| compound | symmetry | functional | atomic volume [Å³ per atom] |
|---|---|---|---|
| PbHf3 | P63/mmc | DFT-PBEsol | 21.5 |
| Hf2Zr4Si3 | Amm2 | DFT-HSE06 | 19.4 |